Cd2Bi3Gd3TeO13 [C2/m, #12]; DFT-r2SCAN (remark: the magnetic order is undecided); largest site-resolved magnetic moment: 6.87 μB; spontaneous magnetization: 0.00 T; energy of the lowest non-ferromagnetic order relative to the ferromagnetic state: -2 meV per magnetic atom
NaMn5Al4Si5O20(AsO4) [I-4c2]; r2SCAN+U (remark: the magnetic order is undecided); largest site-resolved magnetic moment: 4.36 μB; spontaneous magnetization: 0.15 T; energy of the lowest non-ferromagnetic order relative to the ferromagnetic state: -2.4 meV per magnetic atom